Calculated properties

V_O near the a-Al₂O₃/a-In₃GaZn₂O₈ interface, 3.9 Å into the amorphous In3GaZn2O8 from interface 1, at a site bonded to 1 Ga + 2 In + 1 Zn; TASK (remark: one site in one model; one charge is only metastable; the defect moves or rebonds away from this site; not converged with the cell's size; a charge may be bound only by the small cell; a lower structure may be missing; the same calculation in HSE06 missed its lab check); transition level above valence band of amorphous In3GaZn2O8 (+2/+1) 3.33 eV
an O vacancy near the interface of amorphous HfO2 on amorphous In3GaZn2O8, 3.9 Å into the amorphous In3GaZn2O8 from interface 2, at a site bonded to 4 In; r²SCAN (remark: one site in one model; one charge is only metastable; the defect moves or rebonds away from this site; not converged with the cell's size; a lower structure may be missing; the same calculation in HSE06 missed its lab check); transition level above valence band of amorphous In3GaZn2O8 (+2/+1) 3.72 eV